First-principles data

the gas-phase abstraction Rh(MeCp)(chd) + O → Rh(cyclo[C(CH2)CHCHCHCH])(chd) + OH (chd: 1,3-cyclohexadiene) was studied in transition-state theory with Eckart tunneling on r2SCAN-D4//ωB97X-D3(BJ) (remark: not checked against measurements; in ωB97M-V at 300 °C it's limited by collisions, so only an upper bound; a far lower saddle may exist; overstated, as the saddle lies below the reactants; the pair may be trapped as a complex), where its log10 of the high-pressure-limit rate constant (cm³ molecule⁻¹ s⁻¹) at 100 °C equals -9.2, its log10 of the high-pressure-limit rate constant (cm³ molecule⁻¹ s⁻¹) at 200 °C equals -9.2, its log10 of the high-pressure-limit rate constant (cm³ molecule⁻¹ s⁻¹) at 300 °C equals -9.2 and its log10 of the high-pressure-limit rate constant (cm³ molecule⁻¹ s⁻¹) at 400 °C equals -9.1.